We ran r2SCAN+rVV10 on AmI2 (space group P21/c) and found that its electron mass (at 20° from [10−1]) is 0.40 m_e, its electron mass (at 17° from [101]) is 0.87 m_e and its electron mass (along b) is 3.5 m_e.
When MnKCs$_{2}$Cl$_{6}$ (space group I4/mmm) is calculated with r2SCAN+U+rVV10, the nearest neighbours (Mn–Cl) is 2.31 Å, the nearest neighbours (K–Cl) is 2.92 Å and the nearest neighbours (Cs–Cl) is 3.71 Å.
We ran r2SCAN+rVV10 on InSr$_{2}$NaI$_{6}$ (space group R3) and found that its quadrupole coupling size (In) is 19.9 MHz and its highest NQR line (In) is 3.32 MHz.
We ran r2SCAN+rVV10 on BiCdSb (space group P3m1) and found that its volume is 29.1 Å³/atom.